Calculated properties

## ordered Ga0.8Al0.2As (I-4)
HSE06 results
calculated lowest direct bandgap: 1.589 eV
measured: Ga0.8Al0.2As (alloy, F-43m): band gap = 1.76 eV (film, low temperature, -400 mV bias, photocurrent onset)

## CrMoS4 (P-6m2), (0001) plane strained biaxially by -1.2%
HSEsol results
calculated lowest direct bandgap: 1.205 eV

## Li3PS4 (I-42m), -0.75% biaxial strain in the (110) plane
HSE06@PBE results
calculated lowest direct bandgap: 3.906 eV

## Ga7P4As3 (R3), +0.5% biaxial strain in the (0001) plane
HSE06@PBE results
calculated lowest direct bandgap: 2.010 eV

## Al2B3N5 (R3m)
HSEsol results
calculated lowest direct bandgap: 5.102 eV

## GeSi5 (P3m1)
PBEsol results
calculated lowest direct bandgap: 1.350 eV

## ordered Ba0.5Ca0.5FCl (R-3m)
HSE06@PBE results
calculated lowest direct bandgap: 5.363 eV

## CsCl-type TlI (Pm-3m)
GW (G0W0@PBE) results
calculated lowest direct bandgap: 2.718 eV
measured: TlI (Cmcm): band gap = 2.8 eV